* orthorhombic BaCaCdPAs (space group #36): DFT (PBEsol) hole effective mass (harmonic mean over directions) 0.285 mₑ, arithmetic mean of the Voigt and Reuss shear moduli 29.08 GPa, polycrystalline Young's modulus (Hill) 72.29 GPa, Hill-averaged Poisson ratio 0.243, longitudinal wave velocity of the polycrystalline aggregate 4.168 km/s, vt (polycrystal) 2.429 km/s